compound & system & method & remark & result \\
\hline
an adlayer of Cp on Mo(111) & 1.55 nm² cell & RPBE//rev-vdW-DF2 & not checked against measurements & mean formation energy per adsorbate (5.2 per nm², against CH4(g) and H2(g)) 6.83 eV \\
an adlayer of CN on Al-terminated Al3Ti(110) & 1.4 nm² cell & optB88-vdW//rev-vdW-DF2 & not checked against measurements; the surface itself rearranges & mean formation energy per adsorbate (2.9 per nm², against CH4(g), NH3(g) and H2(g)) 1.65 eV; mean formation energy per adsorbate (4.3 per nm², against CH4(g), NH3(g) and H2(g)) 1.66 eV \\
F-adsorbed PtSi(011) (Si termination, axis order b < a < c) & slab area 1.58 × 10⁻¹⁴ cm² per cell & optB88-vdW//rev-vdW-DF2 & not checked against measurements & mean formation energy per adsorbate (0.6 per nm², against F2(g)) -4.54 eV; mean formation energy per adsorbate (2.5 per nm², against F2(g)) -4.55 eV; mean formation energy per adsorbate (5.1 per nm², against F2(g)) -4.55 eV \\
CH$_3$CH(CH$_3$)O-covered N/Ti-terminated TiN(100) & slab area 1.07 × 10⁻¹⁴ cm² per cell & optB88-vdW//rev-vdW-DF2 & not checked against measurements & mean formation energy per adsorbate (0.9 per nm², against CH4(g), H2O(g) and H2(g)) 0.64 eV; mean formation energy per adsorbate (3.7 per nm², against CH4(g), H2O(g) and H2(g)) 0.44 eV; mean formation energy per adsorbate (4.7 per nm², against CH4(g), H2O(g) and H2(g)) 0.53 eV; mean formation energy per adsorbate (5.6 per nm², against CH4(g), H2O(g) and H2(g)) 0.69 eV; mean formation energy per adsorbate (6.5 per nm², against CH4(g), H2O(g) and H2(g)) 1.05 eV \\
F-adatom-covered TiSi(210) (Si-terminated, axes b < c < a) & slab area 0.97 × 10⁻¹⁴ cm² per cell & RPBE//rev-vdW-DF2 & not checked against measurements; the surface itself rearranges; lies above a mixture of thinner and denser layers in rev-vdW-DF2 & mean formation energy per adsorbate (14.4 per nm², against F2(g)) -3.34 eV \\
an adlayer of CH2CHCH2 on Si-terminated IrSi(011) (axes b < a < c) & 1.57 nm² cell & rev-vdW-DF2 & not checked against measurements; at best metastable in rev-vdW-DF2; a forced packing, past saturation & mean formation energy per adsorbate (8.3 per nm², against CH4(g) and H2(g)) 3.28 eV \\
atomic I adlayer on Si-terminated CoSi$_2$(111) & slab area 1.12 × 10⁻¹⁴ cm² per cell & RPBE//rev-vdW-DF2 & not checked against measurements & mean formation energy per adsorbate (0.9 per nm², against I2(g)) -0.97 eV; mean formation energy per adsorbate (1.8 per nm², against I2(g)) -0.96 eV; mean formation energy per adsorbate (2.7 per nm², against I2(g)) -0.95 eV; mean formation energy per adsorbate (3.6 per nm², against I2(g)) -0.91 eV; mean formation energy per adsorbate (4.5 per nm², against I2(g)) -0.85 eV; mean formation energy per adsorbate (5.4 per nm², against I2(g)) -0.76 eV \\
CH$_3$C/NiSi(010) adlayer (Ni/Si-terminated substrate, axes b < a < c) & slab area 1.16 × 10⁻¹⁴ cm² per cell & rev-vdW-DF2 & not checked against measurements; the surface itself rearranges; at best metastable in rev-vdW-DF2 & mean formation energy per adsorbate (9.5 per nm², against CH4(g) and H2(g)) 2.27 eV \\
an adlayer of NH2 on W(110) & 1.14 nm² cell & RPBE//rev-vdW-DF2 & - & mean formation energy per adsorbate (10.5 per nm², against NH3(g) and H2(g)) -0.38 eV; mean formation energy per adsorbate (12.3 per nm², against NH3(g) and H2(g)) -0.18 eV; mean formation energy per adsorbate (14.1 per nm², against NH3(g) and H2(g)) 0.01 eV \\
BH adsorbed on Rh(211) & slab area 1.07 × 10⁻¹⁴ cm² per cell & r2SCAN+rVV10//rev-vdW-DF2 & the slab's lower magnetic state isn't used & mean formation energy per adsorbate (0.9 per nm², against BH3(g) and H2(g)) -2.70 eV; mean formation energy per adsorbate (3.7 per nm², against BH3(g) and H2(g)) -2.50 eV; mean formation energy per adsorbate (5.6 per nm², against BH3(g) and H2(g)) -2.41 eV; mean formation energy per adsorbate (11.2 per nm², against BH3(g) and H2(g)) -2.15 eV; mean formation energy per adsorbate (16.9 per nm², against BH3(g) and H2(g)) -1.96 eV; mean formation energy per adsorbate (18.7 per nm², against BH3(g) and H2(g)) -1.89 eV \\
SiCl adsorbed on Ni(111) & slab area 0.85 × 10⁻¹⁴ cm² per cell & optB88-vdW//rev-vdW-DF2 & not checked against measurements & mean formation energy per adsorbate (9.4 per nm², against SiH4(g), HCl(g) and H2(g)) -1.97 eV; mean formation energy per adsorbate (10.6 per nm², against SiH4(g), HCl(g) and H2(g)) -1.79 eV \\
an adlayer of atomic I on Si-terminated TaSi2(10-12) & 1.53 nm² cell & r2SCAN+rVV10//rev-vdW-DF2 & not checked against measurements & mean formation energy per adsorbate (0.7 per nm², against I2(g)) -1.75 eV; mean formation energy per adsorbate (2.6 per nm², against I2(g)) -1.78 eV; mean formation energy per adsorbate (3.9 per nm², against I2(g)) -1.74 eV; mean formation energy per adsorbate (5.2 per nm², against I2(g)) -1.72 eV; mean formation energy per adsorbate (6.5 per nm², against I2(g)) -1.54 eV \\